Calculated properties

(001)-oriented K2TlCl3 surface (space group No. 71), 20.0 Å slab | HISS | ionization energy 5.96 eV
lead metastannate (PbSnO3) (space group No. 12), (100) face, 18.8 Å slab | LDA | ionization energy 6.72 eV